DFT results

[r²SCAN] Ga5P3As2 (space group Imm2), (010) surface, 9.8 Å film: ionization potential (IP) = 5.43 eV
[PBEsol] K2Rb3AuO2Te (space group Pmm2): Voigt–Reuss–Hill shear modulus = 10.52 GPa, modulus of elasticity (Hill average) = 27.36 GPa, ω_max(Γ) of the simulation cell = 588.1 cm⁻¹, alloy formation enthalpy from the P4/mmm parent compounds K5AuO2Te and Rb5AuO2Te = 7.298 meV/atom, Hill-averaged Poisson ratio = 0.300, longitudinal acoustic velocity (polycrystalline average) = 3.019 km s⁻¹
[HSE06] CaMg3O4 (space group Pmmm), neutral O vacancy (site 3 of 3), 32-atom cell: average displacement of first-nearest-neighbor atoms away from the defect site = 0.024 Å, maximum host-atom displacement = 0.069 Å
[HSE06] Ti3Ni2(110) (space group P4/mmm), film thickness 4.2 Å (remark: doubtful: it includes the strain energy of another functional's geometry): surface energy γ = 1.70 J m⁻²
[PBEsol] Co3TeO6 (space group R3), Co-site Sr (Sr_{Co}) (site 3 of 3), substitution level 1/12 (remark: not the ground state): density of states within about 0.4 eV of the Fermi energy = 0.760 states/eV per atom
[PBEsol] Mg4AlSn (space group P4/mmm), neutral Al vacancy (V_{Al}), 24-site supercell: density of states within about 0.4 eV of the Fermi energy = 0.308 states/eV per atom
[HSE06] PtInF6 (space group P-1), neutral Pt vacancy (V_{Pt}), 32-atom cell, μ_i = μ_i(pure element) (remark: doubtful: it includes the strain energy of another functional's geometry): formation enthalpy = -1.32 eV
[r²SCAN] AuSn3Sb2 (space group I4/mmm), neutral Sb vacancy, 30-atom cell, from the pure elements: formation enthalpy = 0.50 eV